Simulation summary

tribromofluoromethane (CBr3F) (#62); r2SCAN+rVV10; calculated VBM–CBM gap 3.58 eV
Rb2PtH4 (#139); HSE06; calculated VBM–CBM gap 3.63 eV
Li2WO4 (I-42d), no spin; PBE; calculated VBM–CBM gap 4.94 eV; vs experiment: Li2WO4 (R-3): optical gap = 3.5 eV (indirect allowed Tauc fit, UV-Vis Kubelka-Munk Tauc plot)
claudetite (As2O3) (P21/c); DD-r2SCANH with spin-orbit coupling; calculated VBM–CBM gap 6.09 eV; vs experiment: band gap = 4.0 eV (monoclinic)
Ra2SiS4 (Pnma); r2SCANh; calculated VBM–CBM gap 4.30 eV
Ba3Pt (#148); HSE06; calculated VBM–CBM gap 0.00 eV
CsWTc2As3 (#11); r2SCAN+rVV10; calculated VBM–CBM gap 0.13 eV
Si2O(BO3)2 (#147); r²SCAN; calculated VBM–CBM gap 6.51 eV
thallium(I) orthovanadate (Tl3VO4) (#186); HSE06; calculated VBM–CBM gap 2.75 eV
Li2Al2SeSCl4 (#5); an optimally tuned hybrid with spin-orbit coupling; calculated VBM–CBM gap 6.83 eV
K3NaAlH6 (P-3m1); HSE06; calculated VBM–CBM gap 0.44 eV
KRaGaTe5 (#140); HSE06; calculated VBM–CBM gap 1.04 eV
calcite-type aluminum orthoborate; DD-r2SCANH; calculated VBM–CBM gap 10.16 eV
Th2SeS3 (#11); rev-vdW-DF2; calculated VBM–CBM gap 0.54 eV
K2Na2PdH4 (#63); HSE06; calculated VBM–CBM gap 0.87 eV
IrPS (#31); r²SCAN; calculated VBM–CBM gap 1.42 eV